Simulation summary

Formula & Case & Functional & Remark & Result \\
\hline
La-doped monoclinic HfO$_{2}$ (P21/c) with La on 12.5% of cation sites and charge-compensating vacancies on 3.12% of O sites & in-plane cell vectors of the polar phase's (001) plane scaled by 0% biaxial strain, own orientation of lowest energy, one special quasi-random Hf$_{28}$La$_{4}$O$_{62}$ cell & r2SCAN & not checked against measurements & direction-averaged clamped-strain static permittivity 18.9; static κ normal to the film at fixed strain, long axis out-of-plane, 2-fold axis in-plane 16.7; mean high-frequency relative permittivity 4.50; lowest principal clamped static permittivity ε^S 16.4; intermediate principal component of the static permittivity tensor (clamped) 19.8; maximum principal value of the clamped static dielectric tensor (constant strain) 20.6 \\
monoclinic (P21/c) Hf0.5Zr0.5O2 with Ge on 6.25% of the cation sites & clamped to the polar phase's (001) plane at -3% biaxial strain, in its own lowest orientation, one quasi-random Hf15Zr15Ge2O64 cell & r²SCAN+rVV10 & not checked against measurements & direction-averaged clamped-strain static permittivity 17.8; static κ normal to the film at fixed strain, long axis out-of-plane, 2-fold axis in-plane 15.2; mean high-frequency relative permittivity 4.74; lowest principal clamped static permittivity ε^S 15.0; intermediate principal component of the static permittivity tensor (clamped) 18.8; maximum principal value of the clamped static dielectric tensor (constant strain) 19.7 \\
baddeleyite-type (P21/c) Hf$_{0.75}$Zr$_{0.25}$O$_{2}$ with 1.56% of O sites left empty and no charge compensation of the vacancies & zero pressure, one Hf$_{24}$Zr$_{8}$O$_{63}$ SQS & r²SCAN+rVV10 & not checked against measurements & direction-averaged clamped-strain static permittivity 17.9; mean high-frequency relative permittivity 4.82; lowest principal clamped static permittivity ε^S 14.5; intermediate principal component of the static permittivity tensor (clamped) 18.6; maximum principal value of the clamped static dielectric tensor (constant strain) 20.5 \\
Pca2₁ ZrO$_{2}$ with 12.5% Y on cation sites, compensated by vacancies on 3.12% of O sites & zero pressure, one Zr$_{28}$Y$_{4}$O$_{62}$ SQS & PBEsol & a more distorted form of the stress-free polar phase is lower & direction-averaged clamped-strain static permittivity 26.8; mean high-frequency relative permittivity 5.28; ε$_{a}$ at fixed strain (static, long axis) 21.8; κ along b (static, fixed strain) 26.9; ε$_{c}$ at fixed strain (static, polar axis) 31.6 \\
monoclinic (P21/c) HfO2 with Gd on 6.25% of the cation sites and compensating vacancies on 1.56% of the O sites & clamped to the polar phase's (111) plane at +2% biaxial strain, in its own lowest orientation, one quasi-random Hf30Gd2O63 cell & r²SCAN+rVV10 & not checked against measurements & direction-averaged clamped-strain static permittivity 18.1; static permittivity normal to the film at fixed strain, with its long axis at about 55° to the film's normal, its twofold axis at about 55° to the film's normal and the normal within its obtuse angle 18.8; mean high-frequency relative permittivity 4.65; lowest principal clamped static permittivity ε^S 15.5; intermediate principal component of the static permittivity tensor (clamped) 19.2; maximum principal value of the clamped static dielectric tensor (constant strain) 19.7 \\
polar orthorhombic (Pca21) HfO2 with Sc on 6.25% of the cation sites, compensating vacancies on 1.56% of the O sites and uncompensated vacancies on 3.12% of the O sites & stress-free, one quasi-random Hf30Sc2O61 cell & PBEsol & not checked against measurements & direction-averaged clamped-strain static permittivity 22.6; mean high-frequency relative permittivity 5.55; ε$_{a}$ at fixed strain (static, long axis) 20.1; κ along b (static, fixed strain) 24.1; ε$_{c}$ at fixed strain (static, polar axis) 23.4 \\
P42/nmc tetragonal ZrO$_{2}$ containing 6.25% lanthanum and 3.12% tungsten on the metal sites & zero pressure, one Zr$_{29}$La$_{2}$WO$_{64}$ SQS & r2SCAN & the same calculation in r2SCAN+rVV10 missed its lab check & direction-averaged clamped-strain static permittivity 46.1; lowest principal clamped static permittivity ε^S 20.8; intermediate principal component of the static permittivity tensor (clamped) 57.9; maximum principal value of the clamped static dielectric tensor (constant strain) 59.4 \\
titanium-doped HfO$_{2}$ in the polar Pca2_1 phase, Ti on 6.25% of cation sites & (001) film, equibiaxial strain +2%, one SQS realization, cell contents Hf$_{30}$Ti$_{2}$O$_{64}$ & LDA & not checked against measurements & direction-averaged clamped-strain static permittivity 25.7; out-of-plane static relative permittivity of the film, strain-clamped 25.5; mean high-frequency relative permittivity 5.30; ε$_{a}$ at fixed strain (static, long axis) 22.1; κ along b (static, fixed strain) 29.6; ε$_{c}$ at fixed strain (static, polar axis) 25.5 \\